First-principles data

Compound; Space group; System; Method; Mean distance from Si to 2 O neighbours (for the defect's Si) [Å]; Bond length N-O (at the defect) [Å]
monoclinic ZnGaInO4; P2/m; nitrogen-on-oxygen substitution paired with a silicon-on-gallium substitution, C1-symmetry configuration with q = +2, row-wise Ga–Zn order; PBEsol at r²SCAN's lattice; 1.666; 1.573